Simulation summary

Within PBEsol ΔSCF on r2SCAN+rVV10 geometries, a surface Si atom (bonded to 3 Si, and to N of the adsorbate; 0.2 Å below the adsorbate-free surface's top heavy atom) beside intact adsorbed SiMe3(NMe2) on bare Si(100) slab with p(2×2) dimer buckling (coverage 0.85 per nm²) (remark: its lab check passed, but had no case like this) is found to have a Si 2p3/2 core ionization energy (relative to the vacuum level of the surface with no adsorbate, calibrated using one experimental peak) of 105.10 eV and a binding energy offset of the silicon 2p3/2 photoemission peak from the substrate's own peak of 0.76 eV.